r2SCAN+rVV10 gives the polar Pca2₁ phase of HfO2 with 6.25 cat.% Si ((111) film at 0% biaxial strain, one quasi-random Hf30Si2O64 cell, uniform polarization reversal with the polar and spacer layers swapping roles) a mean anion displacement between the two polarization states, relative to the cations of 0.442 Å and an effective charge of an anion over its travel of -1.90 e.
r2SCAN+rVV10 gives polar orthorhombic (Pca21) HfO2 with Ce on 12.5% of the cation sites, with the dopants filling adjacent cation planes in turn, normal to the polar phase's b axis (stress-free, Hf28Ce4O64 cell, uniform polarization reversal through the tetragonal structure) a mean anion displacement between the two polarization states, relative to the cations of 0.531 Å and an effective charge of an anion over its travel of -1.93 e.